Calculated properties

K2MnCl5 (potassium manganese chloride) in P4/mmm, element: Cl by r²SCAN+U → principal component of the electric field gradient at the chlorine nucleus 14.30 10²¹ V/m², Cl quadrupolar asymmetry parameter η_Q 0.23, ³⁵Cl NQCC 28.24 MHz, ³⁵Cl NQR frequency 14.24 MHz